r²SCAN ΔSCF on r²SCAN+rVV10 geometries run on hydroxylated monoclinic HfO2(001), with 7.6 bridging OH per nm², Cl atom (bonded to B, and to Hf of the surface) of intact adsorbed BCl3, coverage 0.95 per nm² (remark: not checked against measurements) finished: chemical shift ΔE_b of the chlorine 2p3/2 binding energy relative to chlorine bonded to boron in BCl3 vapour = -2.50 eV, initial-state contribution to the Cl 2p3/2 core-level shift relative to Cl bonded to B in gas-phase BCl3 = -0.89 eV, final-state contribution to the Cl 2p3/2 core-level shift relative to Cl bonded to B in gas-phase BCl3 = -1.61 eV